Simulation summary

DFT (LDA) gives Cs₂PbF₂Cl₂ [No. 139] a hole effective mass mh* harmonically averaged over directions of 0.674 m₀.
DFT-PBEsol gives Sc₂TaNbO₈ (scandium tantalum niobium oxide) [No. 71] a hole effective mass mh* harmonically averaged over directions of 2.087 m₀, a shear modulus (VRH average) of 93.97 GPa, a Young's modulus (Voigt–Reuss–Hill average) of 243.9 GPa, a maximum zone-centre vibrational frequency of the computational cell of 806.3 cm^-1, a polycrystalline Poisson's ratio ν (Hill average) of 0.298 and a longitudinal sound velocity vl (polycrystalline) of 7.523 km/s.
r2SCAN+D3(BJ) gives a two-dimensional structure of CdAlCl₄ (cadmium aluminum chloride) [No. 2] (2-layer slab) (remark: doubtful) a hole effective mass mh* harmonically averaged over directions of 3.996 m₀.
optB88-vdW predicts that a two-dimensional structure of SnPt₂Se₆ (tin platinum selenide) [No. 162] (2-layer slab) (remark: doubtful) has a hole effective mass mh* harmonically averaged over directions of 1.141 m₀.
DFT (LDA) gives Cs2MgBr4 [I4/mmm] a hole effective mass mh* harmonically averaged over directions of 1.377 m₀, a shear modulus (VRH average) of 8.33 GPa, a Young's modulus (Voigt–Reuss–Hill average) of 22.41 GPa, an elastic modulus C11 of 46.14 GPa, an elastic modulus C12 of 11.88 GPa and an elastic modulus C13 of 13.51 GPa.
DFT-r2SCAN gives In3Ga2ScN6 [Pmm2] a hole effective mass mh* harmonically averaged over directions of 0.344 m₀ and a formation energy referenced to the Pmm2 phases of Ga₅ScN₆ and In₅ScN₆ of 24.20 meV/atom.
DFT-r2SCAN gives TlMnSbI₆ [No. 149] a hole effective mass mh* harmonically averaged over directions of 0.868 m₀ and a largest single-site spin moment (m_max) of 4.634 Bohr magnetons.
DFT-r2SCAN predicts that CsInBr₂ (cesium indium bromide) [No. 15] has a hole effective mass mh* harmonically averaged over directions of 0.708 m₀.
DFT-HSE06 predicts that Cu₃VSSe₃ [No. 160] has a hole effective mass mh* harmonically averaged over directions of 0.584 m₀, a shear modulus (VRH average) of 20.95 GPa, a Young's modulus (Voigt–Reuss–Hill average) of 52.26 GPa, an elastic modulus C11 of 61.46 GPa, an elastic modulus C12 of 19.17 GPa and an elastic modulus C13 of 23.16 GPa.
MGGAC predicts that Ba₃SrSn₂O₈ (barium strontium tin oxide) [No. 8] (remark: doubtful) has a hole effective mass mh* harmonically averaged over directions of 1.870 m₀.
DFT-r2SCAN predicts that Mg2CdZnSe4 [P3m1] has a hole effective mass mh* harmonically averaged over directions of 0.476 m₀.
mTASK predicts that K3Na3AsP2H3 [R3] has a hole effective mass mh* harmonically averaged over directions of 1.379 m₀.
r2SCAN-L gives SnPtS₃Se [No. 8] a hole effective mass mh* harmonically averaged over directions of 0.848 m₀.
DFT-PBEsol predicts that caesium calcium iodide [No. 167] (remark: doubtful) has a hole effective mass mh* harmonically averaged over directions of 1.474 m₀.
HSE12s predicts that Mg₂Ge₃O₈ [No. 12] (remark: doubtful) has a hole effective mass mh* harmonically averaged over directions of 2.325 m₀.
DFT-r2SCAN predicts that In₃GaAl₄SbAs₇ [No. 6] has a hole effective mass mh* harmonically averaged over directions of 0.164 m₀ and a formation energy referenced to the Pm phases of In₃GaAl₄Sb₈ and In₃GaAl₄As₈ of 24.77 meV/atom.